Simulation summary

An Y–Y defect pair (Y_La–Y_La) in hexagonal La2O3 (P-3m1, no. 164) (charge -1, spin 1/2, about C1 symmetry, nucleus: La with 7 O at 2.36 to 2.89 Å, 3.73 Å from the atom with the most spin) was studied in HSE (remark: the defect's images may have set the spin's place; the isotropic part lacks core polarization), where its principal ¹³⁹La hyperfine value (smallest in size) equals -9.17 MHz, its principal ¹³⁹La hyperfine value (middle in size) equals -17.7 MHz and its principal ¹³⁹La hyperfine value (largest in size) equals -19.5 MHz.